{"formula": "HfMg5", "sg": "Cmmm, #65", "xc": "r²SCAN", "N(E) within ~0.2 eV of EF [states/eV per atom]": 0.606}
{"formula": "TiIrCo2", "sg": "P4/mmm, #123", "xc": "r²SCAN", "N(E) within ~0.2 eV of EF [states/eV per atom]": 0.919, "average vF [10⁵ m/s]": 3.291, "direction-averaged Drude plasma frequency [eV]": 5.049, "intraband plasma energy for polarisation parallel to the basal plane [eV]": 4.770, "bare c-axis plasma frequency ωp,c [eV]": 5.566, "ρ × λ (directional average) [10⁻¹⁶ Ω m²]": 7.801}
{"formula": "Zr8AlGa", "sg": "P4/m", "xc": "TM", "N(E) within ~0.2 eV of EF [states/eV per atom]": 1.246}
{"formula": "Ti2MoGe2Si4", "sg": "C222, #21", "xc": "rVV10", "N(E) within ~0.2 eV of EF [states/eV per atom]": 0.328}
{"formula": "ordered Si0.5Ge0.5", "sg": "R3, #146", "xc": "r²SCAN", "N(E) within ~0.2 eV of EF [states/eV per atom]": 0.073}
{"formula": "Ag4Cu", "sg": "I4/mmm", "xc": "PBEsol", "N(E) within ~0.2 eV of EF [states/eV per atom]": 0.267}
{"formula": "Ta3TiW2C3", "sg": "P3m1, #156", "xc": "r²SCAN+rVV10", "N(E) within ~0.2 eV of EF [states/eV per atom]": 0.430}
{"formula": "Si3C", "sg": "P-4m2, #115", "case": "+0.8% (001) biaxial strain", "xc": "r²SCAN", "N(E) within ~0.2 eV of EF [states/eV per atom]": 0.073, "E_strained − E_unstrained [meV atom⁻¹]": 1.449, "mean in-plane stress (negative in compression) [GPa]": 1.979}
{"formula": "Zr2PdAu", "sg": "Fm-3m", "xc": "rSCAN", "N(E) within ~0.2 eV of EF [states/eV per atom]": 1.137, "average vF [10⁵ m/s]": 4.049}
{"formula": "MgSc2Al", "sg": "Fm-3m", "xc": "OFR2", "N(E) within ~0.2 eV of EF [states/eV per atom]": 0.621, "average vF [10⁵ m/s]": 3.488}
{"formula": "Y3Ru2Pt", "sg": "P4/mmm, #123", "case": "in the unit cell of Y3Ru2Ni", "xc": "PBEsol", "N(E) within ~0.2 eV of EF [states/eV per atom]": 0.346, "direction-averaged Drude plasma frequency [eV]": 4.666, "bare c-axis plasma frequency ωp,c [eV]": 5.308, "ρ × λ (directional average) [10⁻¹⁶ Ω m²]": 15.96, "in-plane ρλ product [10⁻¹⁶ Ω m²]": 17.78, "ρλ figure of merit for c-axis transport [10⁻¹⁶ Ω m²]": 13.25}
{"formula": "Sn2Pb2CGe3", "sg": "Pmm2", "xc": "PBEsol", "N(E) within ~0.2 eV of EF [states/eV per atom]": 0.206, "G_Hill [GPa]": 24.59, "Young's modulus (Voigt–Reuss–Hill average) [GPa]": 64.25, "Poisson's ratio (Voigt–Reuss–Hill average)": 0.307, "longitudinal sound speed in the polycrystalline material [km/s]": 3.568, "S-wave velocity of the polycrystalline material [km/s]": 1.885}
{"formula": "Zr3Pt", "sg": "Pm-3n", "case": "on the lattice of Ti3Pt", "xc": "SCAN+rVV10", "N(E) within ~0.2 eV of EF [states/eV per atom]": 0.904}
{"formula": "IrPtAl2", "sg": "Cmme, #67", "xc": "PBEsol", "N(E) within ~0.2 eV of EF [states/eV per atom]": 0.451, "G_Hill [GPa]": 85.13, "Young's modulus (Voigt–Reuss–Hill average) [GPa]": 225.3, "Poisson's ratio (Voigt–Reuss–Hill average)": 0.324, "longitudinal sound speed in the polycrystalline material [km/s]": 5.021, "S-wave velocity of the polycrystalline material [km/s]": 2.564}
{"formula": "LuZnNO", "sg": "P4/mmm, #123", "xc": "LDA", "N(E) within ~0.2 eV of EF [states/eV per atom]": 0.025}
{"formula": "Ba2Al3Sn", "sg": "Pmm2", "case": "on the lattice of Ba2Ga3Sn", "xc": "vdW-DF-C09", "N(E) within ~0.2 eV of EF [states/eV per atom]": 0.580}